Calculated properties

Crystal & Symmetry & Theory & Average distance from the Zr site to its 6 nearest neighbors [Å] \\
\hline
monoclinic Sn$_3$ZrS$_6$Se$_2$ & C2/m, #12 & DFT-r2SCAN & 2.636 \\
monoclinic VZr$_2$CN$_2$ & Cm, #8 & DFT-PBEsol & 2.287 \\
ZrPt2S2Se4 & C2/m & r2SCAN+D3(BJ) & 2.606 \\
Zr2V2CN3 & Pm & DFT-r2SCAN & 2.245 \\
ZrSnS2Se2 & Pm & r2SCAN+rVV10 & 2.647 \\
S1 Se1 Te2 Zr2 & Pm & r2SCAN+D3(BJ) & 2.766 \\
monoclinic WZr$_3$SSe$_7$ & Pm, #6 & r2SCAN+rVV10 & 2.673 \\
monoclinic TiZr$_2$S$_5$Se & Cm, #8 & r2SCAN+rVV10 & 2.566 \\
monoclinic ordered ZrS$_{0.5}$Se$_{1.5}$ & C2/m, #12 & rVV10 & 2.690 \\
Zr4Te3Se & C2 & DFT-r2SCAN & 2.885 \\
Na2Li2ZrO4 & C2/m & DFT-r2SCAN & 2.124 \\
monoclinic Zr$_3$S$_4$Se$_2$ & C2/m, #12 & r2SCAN+D3(BJ) & 2.605 \\